- BaAu2F12 (P-4m2), electrons: HSE06+SOC thermopower at 900 K for a doping level of 1e+18 cm⁻³ -767 μV/K, thermopower at 900 K for a doping level of 1e+19 cm⁻³ -568 μV/K, thermopower at 900 K for a doping level of 1e+20 cm⁻³ -370 μV/K, thermopower at 900 K for a doping level of 1e+21 cm⁻³ -176 μV/K
- calcium beryllium arsenide CaBe2As2 (#164), conduction-band electrons: r2SCAN+SOC (remark: The undoped crystal's own electrons and holes change the coefficient by 10 μV/K or more up to 10¹⁸ per cm³ at 900 K, and the second set's often at heavier doping and lower temperature too. Those values hang on the gap, and on giving electrons and holes the same relaxation time. r2SCAN usually makes a gap too narrow. HSE06 gives these bands a gap of 1.14 eV) thermopower at 900 K for a doping level of 1e+18 cm⁻³ -498 μV/K, thermopower at 900 K for a doping level of 1e+19 cm⁻³ -516 μV/K, thermopower at 900 K for a doping level of 1e+20 cm⁻³ -322 μV/K, thermopower at 900 K for a doping level of 1e+21 cm⁻³ -131 μV/K